First-principles data

| formula | system | theory | d_min(In_ads-F_surf) [angstrom] | largest change in In-C bond length on adsorption [angstrom] |
|---|---|---|---|---|
| InMe3 adsorbed on β-Si3N4(0001) with 6.0 F and 6.0 NH per nm² | coverage 0.67 per nm², intact | r²SCAN+rVV10 | 2.49 | 0.018 |